## gaseous Ga(OAc)2⁻, singlet, rearranged, anion of: bis(acetato)gallium
ωB97X-D3(BJ) results
Hirshfeld charge on the Ga atom: 0.11 e

## gaseous GaMe(NHtBu), name: (tert-butylamido)(methyl)gallium
ωB97X-D3(BJ) results
Hirshfeld charge on the Ga atom: 0.31 e
Hirshfeld charge on the methyl ligand: -0.14 e
Hirshfeld charge on the tert-butylamido ligand: -0.18 e
Hirshfeld spin population on the Ga atom: 0.73
Hirshfeld spin population on the methyl ligand: 0.16
Hirshfeld spin population on the tert-butylamido ligand: 0.11

## gaseous Ga(SiH3)3⁺, doublet, cation of: tris(silyl)gallium
ωB97X-D3(BJ) results
Hirshfeld charge on the Ga atom: 0.39 e
least positive Hirshfeld charge on one silyl ligand: 0.15 e
most positive Hirshfeld charge on one silyl ligand: 0.24 e
Hirshfeld spin population on the Ga atom: 0.33
lowest Hirshfeld spin population on one silyl ligand: 0.01
highest Hirshfeld spin population on one silyl ligand: 0.35

## gaseous Ga(GeH3)Cl2⁻, doublet, anion of: dichloro(germyl)gallium
ωB97X-D3(BJ) results
Hirshfeld charge on the Ga atom: 0.06 e
Hirshfeld charge on the germyl ligand: -0.29 e
Hirshfeld charge on each Cl atom: -0.39 e
Hirshfeld spin population on the Ga atom: 0.65
Hirshfeld spin population on the germyl ligand: 0.19
Hirshfeld spin population on each Cl atom: 0.08

## gaseous GaMe2(CH2SiMe3)⁻, doublet, anion of: dimethyl(trimethylsilylmethyl)gallium
ωB97X-D3(BJ) results
remark: the ion is at best metastable
Hirshfeld charge on the Ga atom: 0.06 e
Hirshfeld charge on each methyl ligand: -0.33 e
Hirshfeld charge on the trimethylsilylmethyl ligand: -0.41 e
Hirshfeld spin population on the Ga atom: 0.72
Hirshfeld spin population on each methyl ligand: 0.09
Hirshfeld spin population on the trimethylsilylmethyl ligand: 0.10

## gaseous GaCl2(NEtMe), name: dichloro(ethylmethylamido)gallium
ωB97X-D3(BJ) results
Hirshfeld charge on the Ga atom: 0.52 e
Hirshfeld charge on each Cl atom: -0.21 e
Hirshfeld charge on the ethylmethylamido ligand: -0.11 e

## gaseous Ga(MeCp)Me2, name: dimethyl(methylcyclopentadienyl)gallium
ωB97X-D3(BJ) results
Hirshfeld charge on the Ga atom: 0.48 e
Hirshfeld charge on the methylcyclopentadienyl ligand: -0.15 e
least positive Hirshfeld charge on one methyl ligand: -0.17 e
most positive Hirshfeld charge on one methyl ligand: -0.16 e

## gaseous GaI2⁺, singlet, cation of: gallium diiodide
ωB97X-D3(BJ) results
Hirshfeld charge on the Ga atom: 0.60 e
Hirshfeld charge on each I atom: 0.20 e

## gaseous GaCl2(OPh), name: dichloro(phenoxo)gallium
ωB97X-D3(BJ) results
Hirshfeld charge on the Ga atom: 0.59 e
Hirshfeld charge on each Cl atom: -0.18 e
Hirshfeld charge on the phenoxo ligand: -0.23 e

## gaseous GaMeF⁻, singlet, anion of: fluoro(methyl)gallium
ωB97X-D3(BJ) results
Hirshfeld charge on the Ga atom: -0.15 e
Hirshfeld charge on the methyl ligand: -0.40 e
Hirshfeld charge on the F atom: -0.45 e

## gaseous GaMe2(iBu), name: isobutyldimethylgallium
ωB97X-D3(BJ) results
Hirshfeld charge on the Ga atom: 0.50 e
Hirshfeld charge on each methyl ligand: -0.18 e
Hirshfeld charge on the isobutyl ligand: -0.15 e

## gaseous GaH2F, name: fluorodihydridogallium
ωB97X-D3(BJ) results
Hirshfeld charge on the Ga atom: 0.54 e
Hirshfeld charge on each H atom: -0.10 e
Hirshfeld charge on the F atom: -0.33 e

## gaseous GaMeCl, name: chloro(methyl)gallium
ωB97X-D3(BJ) results
Hirshfeld charge on the Ga atom: 0.36 e
Hirshfeld charge on the methyl ligand: -0.10 e
Hirshfeld charge on the Cl atom: -0.26 e
Hirshfeld spin population on the Ga atom: 0.69
Hirshfeld spin population on the methyl ligand: 0.21
Hirshfeld spin population on the Cl atom: 0.10

## gaseous GaMe(SH)⁺, singlet, cation of: methyl(sulfanyl)gallium
ωB97X-D3(BJ) results
Hirshfeld charge on the Ga atom: 0.79 e
Hirshfeld charge on the methyl ligand: 0.10 e
Hirshfeld charge on the sulfanyl ligand: 0.11 e

## gaseous GaCl(NEtMe)⁺, singlet, cation of: chloro(ethylmethylamido)gallium
ωB97X-D3(BJ) results
remark: the ion is at best metastable
Hirshfeld charge on the Ga atom: 0.75 e
Hirshfeld charge on the Cl atom: -0.02 e
Hirshfeld charge on the ethylmethylamido ligand: 0.26 e

## gaseous GaCl2(NH2), name: amidodichlorogallium
ωB97X-D3(BJ) results
Hirshfeld charge on the Ga atom: 0.54 e
Hirshfeld charge on each Cl atom: -0.21 e
Hirshfeld charge on the amido ligand: -0.13 e

## gaseous GaH(OEt), name: ethoxohydridogallium
ωB97X-D3(BJ) results
Hirshfeld charge on the Ga atom: 0.36 e
Hirshfeld charge on the lone H on the central Ga: -0.10 e
Hirshfeld charge on the ethoxo ligand: -0.26 e
Hirshfeld spin population on the Ga atom: 0.71
Hirshfeld spin population on the lone H on the central Ga: 0.16
Hirshfeld spin population on the ethoxo ligand: 0.13

## gaseous GaMe2(nBu)⁻, doublet, anion of: butyldimethylgallium
ωB97X-D3(BJ) results
remark: the ion is at best metastable
Hirshfeld charge on the Ga atom: 0.05 e
Hirshfeld charge on each methyl ligand: -0.34 e
Hirshfeld charge on the butyl ligand: -0.37 e
Hirshfeld spin population on the Ga atom: 0.72
Hirshfeld spin population on each methyl ligand: 0.09
Hirshfeld spin population on the butyl ligand: 0.10

## gaseous GaCl2(OSiH3)⁺, doublet, cation of: dichloro(siloxo)gallium
ωB97X-D3(BJ) results
Hirshfeld charge on the Ga atom: 0.72 e
least positive Hirshfeld charge on one Cl atom: -0.04 e
most positive Hirshfeld charge on one Cl atom: 0.09 e
Hirshfeld charge on the siloxo ligand: 0.23 e
Hirshfeld spin population on the Ga atom: 0.02
lowest Hirshfeld spin population on one Cl atom: 0.00

## gaseous GaCl2(SMe)⁻, doublet, anion of: dichloro(methanethiolato)gallium
ωB97X-D3(BJ) results
Hirshfeld charge on the Ga atom: 0.12 e
Hirshfeld charge on each Cl atom: -0.39 e
Hirshfeld charge on the methanethiolato ligand: -0.35 e
Hirshfeld spin population on the Ga atom: 0.65
lowest Hirshfeld spin population on one Cl atom: 0.09
highest Hirshfeld spin population on one Cl atom: 0.10

## gaseous Ga(SMe)3⁻, doublet, anion of: tris(methanethiolato)gallium
ωB97X-D3(BJ) results
Hirshfeld charge on the Ga atom: 0.08 e
Hirshfeld charge on each methanethiolato ligand: -0.36 e
Hirshfeld spin population on the Ga atom: 0.65
Hirshfeld spin population on each methanethiolato ligand: 0.12

## gaseous GaBr3(SMe2)⁻, doublet, in loosely held pieces, anion of: tribromo(dimethyl sulfide)gallium
ωB97X-D3(BJ) results
Hirshfeld charge on the Ga atom: 0.12 e
least positive Hirshfeld charge on one Br atom: -0.36 e
most positive Hirshfeld charge on one Br atom: -0.33 e
Hirshfeld spin population on the Ga atom: 0.62
Hirshfeld spin population on each Br atom: 0.12

## gaseous GaMe(Me-amd)⁺, singlet, cation of: (N,N'-dimethylacetamidinato)(methyl)gallium
ωB97X-D3(BJ) results
Hirshfeld charge on the Ga atom: 0.74 e
Hirshfeld charge on the methyl ligand: 0.02 e
Hirshfeld charge on the N,N'-dimethylacetamidinato ligand: 0.24 e

## gaseous Ga(EtCp)Me2, name: (ethylcyclopentadienyl)dimethylgallium
ωB97X-D3(BJ) results
Hirshfeld charge on the Ga atom: 0.47 e
Hirshfeld charge on the ethylcyclopentadienyl ligand: -0.14 e
least positive Hirshfeld charge on one methyl ligand: -0.17 e
most positive Hirshfeld charge on one methyl ligand: -0.16 e